We ran DFT-r2SCAN on rhombohedral ZrSc2MnS6 in R3, rhombohedral (remark: without LO-TO splitting) and found that its ω_max(Γ) is 353 cm⁻¹.